Computed values

(101)-oriented α-cristobalite SiO<sub>2</sub> with a single-silanol surface concentration of 4.9 × 10¹⁴ cm⁻², surface O atom (bonded to Si, and to Si of the adsorbate; 0.1 Å above the adsorbate-free surface's top heavy atom) beside the adsorbed product of the step O-SiH2(NEt2)* + H → O-SiH(NEt2)* + H2 (earlier: SiH2(NEt2)2 binds at O-H and loses NEt2 as HNEt2), adsorbed at a surface density of 0.61 × 10¹⁴ per cm² | r2SCAN+rVV10 (remark: the product may have lower forms) | bond length O-Si: 1.62 Å | bond length O-Si (to the adsorbate): 1.64 Å
β-Si3N4(0001) with 6.0 OH and 6.0 NH per nm², surface O atom (bonded to Si, and to Hf of the adsorbate; accepting an H bond from N; level with the adsorbate-free surface's top heavy atom) beside the adsorbed product of the step O-H* + Hf(NMe2)4 → O-Hf(NMe2)3* + HNMe2, coverage 0.67 per nm² | r2SCAN+rVV10 (remark: the surface is metastable, as it has a lower form; the product may have lower forms) | bond length O-Si: 1.61 Å | bond length O-Hf (to the adsorbate): 2.03 Å | hydrogen-bond length from H to its acceptor (accepted from N): 2.18 Å
Si(100)-(2×1):H,OH with one of each on every dimer and all OH along the same edge of the row, surface O atom (bonded to Si, and to Hf of the adsorbate; 0.2 Å above the adsorbate-free surface's top heavy atom) beside reacted Hf(NEtMe)4 (turned into C12H33HfN4 (with H from the slab, on O)), adsorbed at a surface density of 0.42 × 10¹⁴ per cm² | r2SCAN+rVV10 (remark: other products may be lower) | bond length O-Si: 1.62 Å | bond length O-Hf (to the adsorbate): 2.06 Å
4H-SiC in No. 186, O<sub>i</sub>-P<sub>C</sub> associate, 4H polytype, charge state -1, point group Cs | PBEsol at r2SCAN's lattice (remark: the structure may be metastable in r2SCAN) | bond length O-Si (the shortest at the defect): 1.660 Å